Simulation summary

Compound; Case; Method; Remark; ΔE‡ (from the adsorbed state) [eV]; Energy of the transition state above the separated reactants [eV]; Reverse reaction barrier relative to the adsorbed product state [eV]; Effective energy barrier including the desorption step (largest climb from any state to any later state) [eV]
H-covered Si(001)-2×1; "reaction GeH4(g) + H* → GeH3* + H2(g) (exchange with a surface group; the molecule's Ge atom gives one of its own H atoms to the leaving group, and takes the surface's) at a surface Ge atom next to Ge, 2.36 nm² cell"; r2SCAN+rVV10; "not checked against measurements; a lower path may exist"; 2.08; 1.90; 2.34; 2.08